Computed values

1. PtAl7Fe8 [I4/mmm], close pair: DFT (r2SCAN) N(E) within ~0.4 eV of E_F 0.745 states/eV per atom, electron spin polarization in an energy window around E_F -49.41 %, total magnetization of the cell 33.72 μB, largest local magnetic moment (spin contribution) 2.524 μB
2. NiTa2Si2 [C2/m]: r2SCAN+rVV10 N(E) within ~0.4 eV of E_F 0.260 states/eV per atom
3. Ag6Pt7 [R-3m], neutral Ag antisite on the Pt site (Ag_Pt) (6-fold site), 52-atom cell: DFT (r2SCAN) N(E) within ~0.4 eV of E_F 0.480 states/eV per atom
4. MoTaCN [P-3m1], B substituting for C (B_C), 1 in 8: r2SCAN-L N(E) within ~0.4 eV of E_F 0.321 states/eV per atom
5. Ge7Si5C2 [R3m], neutral C interstitial (C_i), 42-atom cell: DFT-PBEsol N(E) within ~0.4 eV of E_F 0.193 states/eV per atom
6. Ga2ScY2 [P4/mbm], Hg substituting for Ga (Hg_Ga), 1 in 12: BEEF-vdW N(E) within ~0.4 eV of E_F 1.084 states/eV per atom
7. Sn2RhHf6 [P-62m], Nb substituting for Hf (Nb_Hf) (13-fold site), 1 in 18: DFT-PBEsol N(E) within ~0.4 eV of E_F 0.793 states/eV per atom
8. Mo3TaCN3 [P3m1], Cl substituting for C (Cl_C), 1 in 4: revTPSS (remark: doubtful: the average over energy may be far from the value at the Fermi level itself, and can even change the other way) N(E) within ~0.4 eV of E_F 0.370 states/eV per atom